{"compound": "reduced-density amorphous InGaZnO₄ (ρ = 5.24 g cm⁻³)", "system": "Zn atom (neighbours O at 1.88, 1.90 and 1.91 Å; nearest metal Zn at 2.79 Å; 2.65 Å from the defect) at an O vacancy (charge +2; the missing O was bonded to 1 In, 1 Ga and 1 Zn; nearest metals In at 2.2 Å, Zn at 2.7 Å, Ga at 2.8 Å, Zn at 3.0 Å and Zn at 3.2 Å)", "method": "HSE06 on r2SCAN geometries", "remark": "such values missed their lab check; a learned potential made the glass", "quadrupole coupling C_Q of ⁶⁷Zn [MHz]": 49.5, "field-gradient asymmetry η": 0.22}